{"formula": "Mn(NH₂)₂F₂", "sg": "#12", "xc": "r2SCAN+rVV10", "separation of the two highest valence bands in the VBM spin channel [eV]": 0.90}
{"formula": "NiMnO2(OH)", "sg": "Cmc21", "xc": "r2SCAN+U", "separation of the two highest valence bands in the VBM spin channel [eV]": 0.00}
{"formula": "NiAlF₅", "sg": "#71", "xc": "r2SCAN+U", "separation of the two highest valence bands in the VBM spin channel [eV]": 0.06}
{"formula": "RbCoRuCl₆", "sg": "#5", "xc": "r2SCAN+U+rVV10", "separation of the two highest valence bands in the VBM spin channel [eV]": 0.01}